GaAl2N3 in Cm, at 300 K by r²SCAN -> κ_lat (a axis) 110 W/(m·K), κL,b 160 W/(m·K), lattice thermal conductivity κl in the c direction 120 W/(m·K)
tetragonal lanthanum oxide fluoride, 600 K by r²SCAN -> κ_lat (a axis) 4.1 W/(m·K), κL,b 4.1 W/(m·K), lattice thermal conductivity κl in the c direction 2.3 W/(m·K)
Sm3GaO6 in Cmc21, 600 K by r²SCAN -> phononic part of the thermal conductivity 2.7 W/(m·K), κ_lat without phonon-isotope scattering 2.7 W/(m·K), phonon thermal conductivity κph in grains of size 100 nm 2.1 W/(m·K), lattice thermal diffusivity 0.98 mm²/s, volumetric heat capacity at constant volume 2.74 MJ/(m³ K), heat-capacity-weighted mean anharmonic linewidth relative to frequency (%) 4.3
Ba3Sc2S6 in I4/mmm, 300 K by r2SCAN+rVV10 -> κ_lat (a axis) 2.5 W/(m·K), κL,b 2.5 W/(m·K), lattice thermal conductivity κl in the c direction 1.3 W/(m·K)
SrUO4 in R-3m, at 600 K by r²SCAN -> phononic part of the thermal conductivity 4.2 W/(m·K), κ_lat without phonon-isotope scattering 4.3 W/(m·K), phonon thermal conductivity κph in grains of size 100 nm 3.5 W/(m·K), lattice thermal diffusivity 1.5 mm²/s, volumetric heat capacity at constant volume 2.84 MJ/(m³ K), heat-capacity-weighted mean anharmonic linewidth relative to frequency (%) 4.1
LiNdP4O12 in C2/c, at 300 K by r²SCAN -> κ_lat (a axis) 3.3 W/(m·K), κL,b 3.2 W/(m·K), lattice thermal conductivity κl in the c direction 3.0 W/(m·K)
molybdenum(IV) oxide in R3m, 300 K by r2SCAN+U+rVV10 -> phononic part of the thermal conductivity 130 W/(m·K), κ_lat without phonon-isotope scattering 160 W/(m·K), phonon thermal conductivity κph in grains of size 100 nm 49 W/(m·K), lattice thermal diffusivity 54 mm²/s, volumetric heat capacity at constant volume 2.51 MJ/(m³ K), heat-capacity-weighted mean anharmonic linewidth relative to frequency (%) 0.39
Ba2GeAs2 in P21/c, 600 K by r2SCAN+rVV10 -> κ_lat (a axis) 0.89 W/(m·K), κL,b 0.96 W/(m·K), lattice thermal conductivity κl in the c direction 0.95 W/(m·K)